First-principles data

compound & symmetry & system & functional & remark & result \\
\hline
Cu2CdO4 & I41/a, no. 88 & N atom occupying an O lattice site (N_O), 1 out of 16 & DSH & - & net magnetic moment of the simulation cell (spin only) 1 Bohr magnetons \\
CaZnTeO5 & C2/c, no. 15 & neutral Zn-on-Te antisite (Zn_Te), supercell of 32 atoms & PBEsol & - & net magnetic moment of the simulation cell (spin only) 2 Bohr magnetons; highest spin magnetic moment among all atomic sites 0.316 Bohr magnetons \\
Al7P3As4 & R3m, no. 160 & neutral P-site vacancy (V_P) (site 1 of 3), supercell of 56 atoms & r2SCAN+rVV10 & doubtful: the moment doesn't fit the electron count, so bands are partly filled on this k-mesh & net magnetic moment of the simulation cell (spin only) 0.778 Bohr magnetons; highest spin magnetic moment among all atomic sites 0.075 Bohr magnetons \\
LiScTi2O6 & Pmc21, no. 26 & Zn atom occupying a Li lattice site (Zn_Li), 1 out of 4 & r2SCAN & - & net magnetic moment of the simulation cell (spin only) 1 Bohr magnetons; highest spin magnetic moment among all atomic sites 0.144 Bohr magnetons \\
Cu2InAlO4 & P2/m & N substituting for O (next to 1 Al, 1 Cu and 2 In), 1 in 16 & PBEsol & - & net magnetic moment of the simulation cell (spin only) 0.999 Bohr magnetons; highest spin magnetic moment among all atomic sites 0.133 Bohr magnetons \\
Gd3Cu3Sb4 & I-43d & Sn substituting for Sb, 1 in 16 & PBEsol & doubtful & net magnetic moment of the simulation cell (spin only) 83.25 Bohr magnetons; highest spin magnetic moment among all atomic sites 6.943 Bohr magnetons \\
Rb2LiLuCl6 & Fm-3m, no. 225 & S atom occupying a Cl lattice site (S_Cl), 1 out of 24 & vdW-DF-cx & - & net magnetic moment of the simulation cell (spin only) 0.999 Bohr magnetons; highest spin magnetic moment among all atomic sites 0.463 Bohr magnetons \\
Cu2CdSnTe4 & I-42m & Fe substituting for Cu, 12.5% Fe & r2SCAN & - & net magnetic moment of the simulation cell (spin only) 3.074 Bohr magnetons; highest spin magnetic moment among all atomic sites 3.015 Bohr magnetons \\
Li3RuO4 & P2/c, no. 13 & neutral Li-site vacancy (V_Li) (site 2 of 3), supercell of 32 atoms & PBEsol & doubtful: the moment doesn't fit the electron count, so bands are partly filled on this k-mesh & net magnetic moment of the simulation cell (spin only) 0.655 Bohr magnetons; highest spin magnetic moment among all atomic sites 1.288 Bohr magnetons \\
SrMg2N2 & P4mm, no. 99 & Cu atom occupying a Mg lattice site (Cu_Mg), x_Cu = 25% & mBJ & - & net magnetic moment of the simulation cell (spin only) 1 Bohr magnetons; highest spin magnetic moment among all atomic sites 0.454 Bohr magnetons \\
monoclinic wolframite scandium niobate & - & Ce atom occupying a Sc lattice site (Ce_Sc), 1 out of 4 & PBEsol & - & net magnetic moment of the simulation cell (spin only) 1 Bohr magnetons; highest spin magnetic moment among all atomic sites 0.688 Bohr magnetons \\
magnesium aluminate & Cmcm, no. 63 & C atom occupying an O lattice site (C_O) (next to 3 Al), x_C = 6.25% & PBEsol & - & net magnetic moment of the simulation cell (spin only) 2 Bohr magnetons \\
Rb2MgCdF6 & P4/mmm, no. 123 & neutral Rb-site vacancy (V_Rb), supercell of 40 atoms & r2SCAN+D3(BJ)-ATM & doubtful: the moment doesn't fit the electron count, so bands are partly filled on this k-mesh & net magnetic moment of the simulation cell (spin only) 0.602 Bohr magnetons; highest spin magnetic moment among all atomic sites 0.048 Bohr magnetons \\
SrCaCu2F8 & I-4, no. 82 & Ga atom occupying a Cu lattice site (Ga_Cu) (site 2 of 2), 1 out of 8 & PBEsol & - & net magnetic moment of the simulation cell (spin only) 6 Bohr magnetons; highest spin magnetic moment among all atomic sites 0.672 Bohr magnetons \\
CuAu-ordered CuInS2 & P-4m2 & Pd substituting for In, 1 in 8 & r2SCAN+rVV10 & doubtful: the moment doesn't fit the electron count, so bands are partly filled on this k-mesh & net magnetic moment of the simulation cell (spin only) 1.889 Bohr magnetons; highest spin magnetic moment among all atomic sites 0.628 Bohr magnetons \\
quadruple perovskite CaCu3Mn4O12 & - & Bi atom occupying a Mn lattice site (Bi_Mn), 1 out of 8 & MS0 & doubtful: the moment doesn't fit the electron count, so bands are partly filled on this k-mesh & net magnetic moment of the simulation cell (spin only) 27.2 Bohr magnetons; highest spin magnetic moment among all atomic sites 3.006 Bohr magnetons \\
zinc orthovanadate & Cmce, no. 64 & Hf atom occupying a vanadium lattice site (Hf_V), 1 out of 4 & optB86b-vdW+U & doubtful & net magnetic moment of the simulation cell (spin only) 0.934 Bohr magnetons \\
YInGeS4 & P21, no. 4 & Zr atom occupying an Y lattice site (Zr_Y), 1 out of 4 & mBJ & - & net magnetic moment of the simulation cell (spin only) 1 Bohr magnetons; highest spin magnetic moment among all atomic sites 0.571 Bohr magnetons \\
titanite-type CaAlSiO4F & - & In atom occupying a Si lattice site (In_Si), 1 out of 4 & PBEsol+SOC & - & net magnetic moment of the simulation cell (spin only) 0.999 Bohr magnetons; highest spin magnetic moment among all atomic sites 0.344 Bohr magnetons; maximum absolute site-resolved orbital moment m_orb 0.002 Bohr magnetons \\
kesterite CZTSe & - & Co atom occupying a Cu lattice site (Co_Cu) (site 1 of 2), 1 out of 8 & r2SCAN+rVV10 & doubtful: the moment doesn't fit the electron count, so bands are partly filled on this k-mesh & net magnetic moment of the simulation cell (spin only) 2.409 Bohr magnetons; highest spin magnetic moment among all atomic sites 2.245 Bohr magnetons \\
cordierite (Mg2Al4Si5O18) & - & neutral Al-site vacancy (V_Al) (site 2 of 2), supercell of 58 atoms & TASK & - & net magnetic moment of the simulation cell (spin only) 3 Bohr magnetons; highest spin magnetic moment among all atomic sites 0.756 Bohr magnetons \\
KMnCl3 & I4/mcm & S substituting for Cl (2-fold site), 1 in 24 & r2SCAN & - & net magnetic moment of the simulation cell (spin only) 1 Bohr magnetons; highest spin magnetic moment among all atomic sites 4.502 Bohr magnetons \\
HfMn4In & F-43m, no. 216 & neutral In-on-Hf antisite (In_Hf), supercell of 24 atoms & HSE06 & doubtful & net magnetic moment of the simulation cell (spin only) 54.39 Bohr magnetons \\
InGaSe2 & P3m1, no. 156 & Bi atom occupying a Se lattice site (Bi_Se) (site 4 of 4), 1 out of 16 & rev-vdW-DF2 & doubtful: the moment doesn't fit the electron count, so bands are partly filled on this k-mesh & net magnetic moment of the simulation cell (spin only) 0.556 Bohr magnetons; highest spin magnetic moment among all atomic sites 0.164 Bohr magnetons \\
In5Ga2As7 & R3m, no. 160 & neutral In-site vacancy (V_In) (site 2 of 5), supercell of 42 atoms & r2SCAN+D3(BJ)-ATM & doubtful: the moment doesn't fit the electron count, so bands are partly filled on this k-mesh & net magnetic moment of the simulation cell (spin only) 0.556 Bohr magnetons; highest spin magnetic moment among all atomic sites 0.127 Bohr magnetons \\
tungsten dinitride & Fd-3m, no. 227 & Ta atom occupying a W lattice site (Ta_W), 1 out of 8 & r2SCAN+D3(BJ)-ATM & doubtful & net magnetic moment of the simulation cell (spin only) 0.000 Bohr magnetons; highest spin magnetic moment among all atomic sites 0.000 Bohr magnetons \\
Ba3In2O5Cl2 & I4/mmm, no. 139 & neutral Cl-site vacancy (V_Cl), supercell of 24 atoms & PBEsol & doubtful & net magnetic moment of the simulation cell (spin only) 0.252 Bohr magnetons; highest spin magnetic moment among all atomic sites 0.010 Bohr magnetons \\
K2NiF4-type barium orthostannate & - & Be atom occupying a Sn lattice site (Be_Sn), 1 out of 5 & r2SCAN+D3(BJ)-ATM & - & net magnetic moment of the simulation cell (spin only) 2 Bohr magnetons; highest spin magnetic moment among all atomic sites 0.417 Bohr magnetons \\
NbTeBr3 & P2/c, no. 13 & neutral interstitial Cu (Cu_i), supercell of 40 atoms & rVV10 & doubtful: the moment doesn't fit the electron count, so bands are partly filled on this k-mesh & net magnetic moment of the simulation cell (spin only) 0.750 Bohr magnetons; highest spin magnetic moment among all atomic sites 0.319 Bohr magnetons \\
NbVO5 & C2/m & Ti substituting for Nb, 1 in 6 & rVV10 & - & net magnetic moment of the simulation cell (spin only) 1 Bohr magnetons; highest spin magnetic moment among all atomic sites 0.166 Bohr magnetons \\
Ga4P3As & Cmc21, no. 36 & neutral As-site vacancy (V_As), supercell of 32 atoms & r2SCAN & - & net magnetic moment of the simulation cell (spin only) 0.926 Bohr magnetons; highest spin magnetic moment among all atomic sites 0.101 Bohr magnetons \\
LaNbO4 & I41/a & Re substituting for Nb, 1 in 8 & r2SCAN & - & net magnetic moment of the simulation cell (spin only) 2 Bohr magnetons \\